Computed values

Within r2SCAN+U, ZnFeO(AsO4) (P212121) is found to have a 3d-projected electron count per Zn site in the occupied bands of 9.9, a centre of gravity of the occupied Zn 3d states with respect to the top of the valence band of -4.73 eV, a 3d-projected electron count per Fe site in the occupied bands of 5.6, a centre of gravity of the occupied Fe 3d states with respect to the top of the valence band of -5.74 eV, a 4s-projected electron count per As site in the occupied bands of 0.5 and a centre of gravity of the occupied As 4s states with respect to the top of the valence band of -9.37 eV.
Bi3WO7 (C2) was studied in HSE, where its maximum absolute site-projected moment within W spheres equals 0.36 μB.
Within r²SCAN, orthorhombic BaMgIn₂Ge (No. 44) is found to have a 4s-projected electron count per Ge site in the occupied bands of 1.5, a mean energy of the filled germanium 4s states measured from the Fermi level of -8.64 eV, a 4p-projected electron count per Ge site in the occupied bands of 3.5 and a mean energy of the filled germanium 4p states measured from the Fermi level of -2.68 eV.
Na3Y3PaSe8 (R-3m) was studied in r2SCAN+rVV10, where its mean Na Bader volume equals 9.6 Å^3, its mean Y Bader volume equals 15.2 Å^3, its mean Pa Bader volume equals 21.0 Å^3 and its mean Se Bader volume equals 38.5 Å^3.
Within r²SCAN, Rb2CdNpO6 (Fm-3m) is found to have a color coordinate L* of 49, an a* coordinate in CIELAB color space of 1, a colour coordinate b* of -16 and a C*ab of 16.
Within r2SCAN+rVV10, orthorhombic gallium(III) selenide is found to have an elastic modulus c44 of 30.1 GPa, an elastic modulus c55 of 29.5 GPa and an elastic modulus c66 of 11.1 GPa.
Within r²SCAN, rhombohedral La₂Ni₁₅Ag₂ (No. 166) is found to have a cell volume per atom of 13.4 A^3/atom.
Within r2SCAN shifted to the HSE06 gap, trigonal Cs₃K₂CeF₉ (No. 164) is found to have an index of refraction at 589 nm for light polarized perpendicular to the c-axis of 1.47 and a refractive index at 589 nm for light polarized along c of 1.49.
Co2S3 (R-3c) was studied in r²SCAN, where its E_form equals -0.49 eV/atom. As measured, Co2S3 (phase not stated) has a formation enthalpy of -51 kcal/mol, or -0.442 eV/atom (298 K).
triclinic Dy₂B₄O₉ (No. 2) was studied in r2SCAN shifted to the HSE06 gap (remark: 4f levels left out), where its photon energy hν at the 1 per micron onset of direct absorption equals 7.63 eV, its calculated absorption onset relative to the band gap equals 0.11 eV, its photon energy hν at the 10 per micron onset of direct absorption equals 8.39 eV, its direct-transition absorption coefficient α(589 nm) equals 0.00 per μm and its theoretical maximum power conversion efficiency of a 0.5 μm thick solar cell from direct absorption equals 0.0 %.
monoclinic Ti₃NiPd₃ (No. 12) was studied in r²SCAN, where its cell volume per atom equals 15.0 A^3/atom.
Mg15ZnO16 (P4/mmm) was studied in r²SCAN, where its bulk modulus equals 168 GPa.